We ran DFT-r2SCAN on lanthanum iron oxide (La2FeO4) (Fmmm) and found that its atomic volume is 14 Å³ per atom.
When mercury beryllium telluride (Hg2BeTe3) (P-3m1) is calculated with DFT-HSE06, the density of states within about 0.2 eV of the Fermi energy is 0.447 states/eV per atom.
We ran BEEF-vdW on SrCaIrPtSn4 (Amm2) (-0.5% (001) biaxial strain) and found that its density of states within about 0.2 eV of the Fermi energy is 0.400 states/eV per atom.
We ran DFT-r2SCAN on NaLi3Au4Br8 (R-3m) and found that its atomic volume is 28 Å³ per atom.
When the Ir-Ga-Al compound Ir5GaAl4 (P4/mmm) is calculated with DFT-r2SCAN, the atomic volume is 13 Å³ per atom.
We ran DFT-r2SCAN on zirconium gallium lead carbide (Zr4GaPbC2) (P-6m2) and found that its formation energy per atom is -0.9 eV/atom.
We ran EAM (force field) on the Co-Pd-Ni compound Co3Pd4Ni (Pmm2) (uniaxial strain ε = +1% along [010]) and found that its E(ε) − E(0) is 0.733 meV/atom and its uniaxial normal stress (compression negative) is 1.787 GPa.
We ran r2SCAN+D3(BJ) on C4H21NO6 (P21/m) (remark: without LO-TO splitting) and found that its top zone-centre optical mode is 3467 cm^-1.
We ran DFT-PBEsol on Zr2V6SiGe3 (C2) and found that its density of states within about 0.4 eV of the Fermi energy is 0.914 states/eV per atom, its spin polarisation in the vicinity of the Fermi level is 5.24 % and its max. atomic spin moment m_s is 0.333 μ_B.
We ran DFT (LDA) on SrZrSb (I4/mmm) (+3.6% biaxial strain in the (001) plane, other dimensions held) and found that its density of states within about 0.2 eV of the Fermi energy is 0.960 states/eV per atom, its E(ε) − E(0) is 29.97 meV/atom and its average in-plane stress (σ_xx + σ_yy)/2 (tensile > 0) is 4.287 GPa.
We ran PET-OMAD-S (machine-learned potential) on the Ta-Ru-Al compound TaRu4Al3 (P4/mmm) and found that its formation energy per atom is -0.7 eV/atom.
When the Mn-Ni-Sn compound MnNiSn4 (P4/mmm) is calculated with BEEF-vdW (remark: not the ground state), the density of states within about 0.2 eV of the Fermi energy is 0.538 states/eV per atom, the spin polarisation in the vicinity of the Fermi level is -4.90 % and the max. atomic spin moment m_s is 3.403 μ_B.